First-principles data

## orthorhombic PtZn2O4 (Imma, no. 74)
HSE06 hybrid DFT results
calculated least direct gap: 2.75 eV
calculated band gap with spin-orbit coupling: 2.45 eV
calculated least direct gap with spin-orbit coupling: 2.82 eV